| Compound | Symmetry | Case | Method | Remark | Result |
|---|---|---|---|---|---|
| Mn2IrSi | #216 | - | PBEsol+DMFT | - | calculated band gap 0.00 eV |
| CsNa2TaSe2S2 | Fmm2 | - | B1WC | - | calculated band gap 3.17 eV |
| Hf4CuGa(101) surface | #124 | 6.1 Å slab | HSE06 | - | DOS within ~0.2 eV of EF 0.719 states/eV per atom |
| Pt2Ge | #157 | beryllium on the germanium site (site 1 of 2), 1 in every 9 substituted | r2SCAN | - | cell parameter a 6.609 Å; c-axis length 3.612 Å; average of the 9 shortest interatomic distances from the doping site 2.479 Å; volumetric strain based on volume per atom -1.916 % |
| diyttrium triselenide(10-11) surface | #167 | 8.8 Å slab | r2SCAN | - | EA 4.28 eV |
| Ni3Bi2Se2 | #199 | neutral nickel-on-selenium antisite, relative to the pure elements, supercell of 28 atoms | SCAN | doubtful: it includes the strain energy of another functional's geometry | formation enthalpy 2.73 eV |
| CaYAgIn | #216 | - | r2SCAN | - | cell parameter a 7.447 Å |
| GaAlSe3 | #12 | - | vdW-DF-C09 | doubtful: it includes the strain energy of another functional's geometry | formation energy per atom -0.64 eV atom⁻¹ |
| Nb5Pd4Au(110) surface | #123 | 5.9 Å slab | HISS | - | calculated band gap 0.00 eV |
| ScTl2BiSe4 | #10 | neutral thallium-on-bismuth antisite, relative to the pure elements, supercell of 32 atoms | PBEsol | - | formation enthalpy 0.88 eV |
| SrAgSi | I-4m2 | neutral Si-on-Ag antisite, 30-atom cell | r2SCAN | - | DOS within ~0.4 eV of EF 0.463 states/eV per atom |
| LaPtAs(11-20) surface | #187 | 6.5 Å slab | r2SCAN | doubtful | work function Φ 3.58 eV |